Computed values

Neutral hydrogen in an interstitial position (Hᵢ) in Ca₆YSe₈ (Fm-3m, cubic) (30-atom host supercell, chemical potentials taken from the elemental phases) was studied in LDA (remark: doubtful: it includes the strain energy of another functional's geometry), where its formation energy equals -0.56 eV.
Neutral antisite chromium on the phosphorus sublattice (Cr_P) (6-fold site) in MgCr₆P₄ (P-6m2, hexagonal) (33-atom host supercell, chemical potentials taken from the elemental phases) was studied in LDA (remark: doubtful: it includes the strain energy of another functional's geometry), where its formation energy equals 3.41 eV.